| Formula | System | Functional | Remark | Magnitude of the vacuum-level offset between the two faces [eV] |
|---|---|---|---|---|
| unsupported 6-cation-layer (010) slab cleaved from ferroelectric o-HfO$_{2}$ (Pca21) | c as the polar axis, uptake of 2 NH$_{3}$ per surface in a 26 Å² cell | PBEsol on r2SCAN+rVV10 geometries | not checked against measurements; sensitive to the arrangement of H | 0.01 |
| a free-standing (101) film of 5 cation layers cut from tetragonal (P42/nmc) ZrO2 | indexed on a 3.6 × 3.6 × 5.2 Å cell, with 4 HF taken up on each face per 45 Å² cell | r2SCAN on r2SCAN+rVV10 geometries | not checked against measurements; sensitive to the arrangement of H | 0.01 |